{"compound": "KSr₂Y₂Ge₂O₈(AsO₄)", "space_group": "P2₁/m, No. 11", "method": "DFT-HSE06", "net magnetization [μB per atom]": 0.0}
{"compound": "CsIr₄Al₃Sn", "space_group": "P4/nmm, No. 129", "method": "r2SCAN+rVV10", "V/N [A^3/atom]": 19}
{"compound": "MgZnGaS₃Cl", "space_group": "Pc, No. 7", "method": "DFT-HSE06", "calculated E_g^dir [eV]": 2.74, "calculated density [g/cm^3]": 3.12, "E_hull (compound itself excluded from the hull) [meV per atom]": 39}
{"compound": "NbCu₂Au₁₅In₂ (321̄) surface", "space_group": "C2/m, No. 12", "method": "RPBE", "RPBE adsorption energy of H [eV]": -0.03}
{"compound": "Zr₂MoAl₃", "space_group": "P6₃/mmc, No. 194", "method": "DFT-r2SCAN", "calculated density [g/cm^3]": 5.54, "E_hull (compound itself excluded from the hull) [meV per atom]": 43, "E_coh [eV per atom]": 5.09, "electronic density of states at the Fermi level N(E_F) [per eV per atom]": 0.42}
{"compound": "Hg₃Bi", "space_group": "P4/mmm, No. 123", "method": "DFT-r2SCAN", "net magnetization [μB per atom]": 0.0}
{"compound": "YbRh2Ge2", "space_group": "P4/nmm", "system": "interstitial He", "method": "DFT-PBEsol", "He binding energy (one added atom) [eV]": -1.97, "lattice volume expansion due to a single helium interstitial [Å^3]": 4.8, "ΔM_tot of the cell on adding one He atom [μ_B]": 0.00}
{"compound": "NaNi₂CoO₄", "space_group": "Cmmm, No. 65", "method": "r2SCAN+U+rVV10", "enthalpy of formation [eV per atom]": -1.4}
{"compound": "CuGe₂As₃", "space_group": "Cc, No. 9", "method": "DFT-r2SCAN", "net magnetization [μB per atom]": 0.0}
{"compound": "CsNiIr₂Te₆", "space_group": "P3̄1m, No. 162", "method": "r2SCAN+rVV10", "V/N [A^3/atom]": 36}
{"compound": "Ir₃Ge₇", "space_group": "Im3̄m, No. 229", "method": "PBEsol, with faces that a learned potential relaxed and DFT didn't", "E_f (5 nm NP, from slabs relaxed by MLIP, not DFT) [eV per atom]": -0.138}
{"compound": "TiTa2ON4", "space_group": "Cmcm", "system": "(023) surface", "method": "DFT-r2SCAN", "γ_surf [J m⁻²]": 1.1}
{"compound": "CaSnN2", "space_group": "P63/mmc", "method": "an estimate of Ce³⁺'s light (r2SCAN+U ΔSCF and a learned potential's force constants, scaled to measurement)", "estimated Ce³⁺ 5d→4f emission energy [eV]": 1.77}
{"compound": "CsPtGa₄Ge₂", "space_group": "P4/mmm, No. 123", "method": "r2SCAN+rVV10", "calculated E_gap [eV]": 0.0}
{"compound": "Gd₃Al₅O₁₂ garnet", "system": "He interstitial (Heᵢ)", "method": "DFT-r2SCAN", "He binding energy (one added atom) [eV]": -1.58, "lattice volume expansion due to a single helium interstitial [Å^3]": 3.4, "ΔM_tot of the cell on adding one He atom [μ_B]": 0.00}
{"compound": "In₂Ge₂O₇ (indium digermanate)", "space_group": "P2₁/c, No. 14", "method": "r2SCAN+rVV10", "average electron effective mass [m₀]": 0.27}
{"compound": "Tm₂V₂O₇", "space_group": "Fd3̄m, No. 227", "system": "bands: r2scan, kelvin: 600", "method": "r2SCAN+DMFT on the frontier bands at 600 K", "remark": "4f moments left out", "instantaneous local magnetic moment along one axis from DMFT on the frontier bands [μ_B]": 1}
{"compound": "GaCrS₃", "space_group": "P31c, No. 159", "method": "DFT-HSE06", "calculated E_gap [eV]": 2.5}
{"compound": "ordered Na₀.₅Li₀.₅BiSe₂", "space_group": "R3m, No. 160", "method": "DFT-HSE06", "calculated E_g^dir [eV]": 1.54}
{"compound": "LuInO₃", "space_group": "P6₃cm, No. 185", "method": "DFT-r2SCAN", "calculated E_gap [eV]": 2.3}
{"compound": "Sr₂CuO₂(O₂)", "space_group": "P1̄, No. 2", "method": "r2SCAN+U+rVV10", "maximum local magnetic moment [μ_B]": 0.57, "μ_0M_s [T]": 0.00, "magnetic energy difference ΔE = E_other − E_FM (lowest-energy other order) [meV per magnetic atom]": -145}
{"compound": "AgHf₃S₆", "space_group": "P3̄1m, No. 162", "method": "r2SCAN+rVV10", "modulus of rigidity (G) [GPa]": 28, "modulus of elasticity in tension [GPa]": 72}
{"compound": "CsLuSc₂Zr₂N₆", "space_group": "P6₃/mmc, No. 194", "method": "DFT-r2SCAN", "enthalpy of formation [eV per atom]": -1.8}
{"compound": "CsSrHf₆N₉", "space_group": "P312, No. 149", "method": "DFT-r2SCAN", "bulk modulus B_0 [GPa]": 145}